{"formula": "lithium hexafluoroplumbate(IV)", "sg": "P-31m", "xc": "r2SCAN+rVV10", "density ρ [g/cm3]": 5.02, "decomposition energy (negative if stable) [meV/atom]": 115, "E_coh per atom [eV/atom]": 3.85}
{"formula": "CaTiCl6", "sg": "R-3", "xc": "rev-vdW-DF2", "density ρ [g/cm3]": 2.54, "decomposition energy (negative if stable) [meV/atom]": 40}
{"formula": "intermetallic Ba₃MgAl₈", "sg": "R-3m", "xc": "DFT-r2SCAN", "density ρ [g/cm3]": 3.68, "decomposition energy (negative if stable) [meV/atom]": 61, "E_coh per atom [eV/atom]": 3.25, "total DOS at the Fermi energy [per eV per atom]": 0.35}
{"formula": "intermetallic Y₂RuPd", "sg": "Fm-3m", "xc": "DFT-r2SCAN", "density ρ [g/cm3]": 7.86, "E_coh per atom [eV/atom]": 5.28, "total DOS at the Fermi energy [per eV per atom]": 0.404}